First-principles data

r2SCAN molecular dynamics predicts that the recoil ejection of HfF3 from the surface of fluorinated m-HfO2(001) with a bridging-F coverage of 7.6 nm⁻², subsequently modified by exchanging O for 2 F at 0.9 nm⁻² (HfF3 (bridging ligands included) given a 23.94 eV kick normal to and out of the surface, 4 Hf-O and 3 F-Hf bonds to the surface, Hf lying 2.30 Å below the top atom, 1.06 nm² lateral cell, 0 K, one MD run) (remark: may be off, as the trajectory didn't conserve energy well) has a ΔE_pot at 109.7 fs of 10.69 eV, a ΔE_pot at 132.56 fs of 12.28 eV, a ΔE_pot at 155.92 fs of 13.73 eV, a ΔE_pot at 183.44 fs of 14.69 eV, a ΔE_pot at 214.03 fs of 15.00 eV and a ΔE_pot at 246.94 fs of 15.30 eV.

PBEsol on HSE06 geometries predicts that a F–vacancy defect pair (F_{O}–V_{Hf}) in zircon-type hafnium(IV) silicate (charge 0, spin 1/2, about C1 symmetry, nucleus: O with 1 Si at 1.63 Å and 2 Hf at 2.11 to 2.28 Å, 2.82 Å from the atom with the most spin) (remark: this charge is never the stable one) has an a_iso(¹⁷O) of -2.89 MHz, an anisotropic part b of the ¹⁷O hyperfine interaction (A∥ = a_iso + 2b) of -5.04 MHz, an oxygen-17 quadrupole coupling constant (QCC) of 2.60 MHz and a net spin within the atom's Voronoi cell of 0.030 electrons.

ωB97M-V//r2SCAN+rVV10 gives the etch step *TiF2 + HF(g) → *TiF2-F + H (on 1 F) (HF splitting its H-F bond; once the site has reacted with 2 HF) on pristine (001) facet of anatase TiO2 (cell area 1.28 nm²) (remark: not checked against measurements; other bonds change too; the product isn't quite the equation's; the surface is metastable, as it has a lower form) an energy of reaction, separated reactants to product of -0.75 eV.

r2SCAN on HSE06 geometries gives Ga on As's site next to S on As's site in zinc-blende GaAs (space group F-43m) (charge 0, spin 1/2, about C1 symmetry, nucleus: Ga with 3 As at 2.44 to 2.48 Å and 1 Ga at 2.52 Å, 2.52 Å from the atom with the most spin) (remark: sensitive to the k-mesh; the isotropic part lacks core polarization; in a test radical the isotropic part was over 25% off the all-electron value) an A_iso(⁶⁹Ga) of 388 MHz and an axial hyperfine coupling constant b of ⁶⁹Ga (with A∥ = a + 2b) of 61.4 MHz.

r2SCAN+rVV10//rev-vdW-DF2 predicts that CH2CHCH2-precovered Rh(111) (3.0 CH2CHCH2 per nm²) with adsorbed CH3CH2O (A = 1.01 nm²) (remark: the same calculation in rev-vdW-DF2 missed its lab check on clean surfaces; the slab's lower magnetic state isn't used) has a formation energy w.r.t. CH4(g) + H2O(g) + H2(g) of 1.38 eV and a coverage-induced change in adsorption energy from the clean surface (positive if weaker) of 0.19 eV.

r2SCAN-D4/SMD//B3LYP-D4 predicts that the aqueous oxidation of the Si-As bond of SiH2(OH)-AsH2 (a cluster model of arsenic-doped silicon) by H2O2 with HF (3 further explicit waters, etchant at 1 mol/L, its parts already together, a second alternative to the lowest path found, multistep oxidation) (remark: this method missed its lab check) has a largest free energy barrier at 25 °C measured from the reactants or any preceding minimum of 60.2 kJ/mol.

r2SCAN+rVV10//rev-vdW-DF2 predicts that the reaction HCOOH* → HCOO* + H* on Ru(0001) precovered with 5.9 CO per nm² (1.02 nm² cell) (remark: the same calculation in rev-vdW-DF2 missed its lab check on clean surfaces' barriers; any barrier to entering the layer is left out) has an E_TS − E(gas-phase reactant) of -0.75 eV.

harmonic transition-state theory on r2SCAN+rVV10//rev-vdW-DF2 predicts that the dissociation of adsorbed AlCl3 into adsorbed AlCl2 and Cl on Al/Sc-terminated Al3Sc(111) with 5.2 preadsorbed I atoms per nm² (A = 1.16 nm²) (remark: the same calculation in rev-vdW-DF2 missed its lab check on clean surfaces' barriers; the saddle has no imaginary mode on a rigid slab; the layer rearranges into a higher form than its reference, and a lower one may exist; may be too fast, as any rise to the separated fragments isn't counted) has a lg(k_fwd/s⁻¹) at 200 °C of 8.2, a lg(k_fwd/s⁻¹) at 300 °C of 9.0 and a lg(k_fwd/s⁻¹) at 400 °C of 9.5.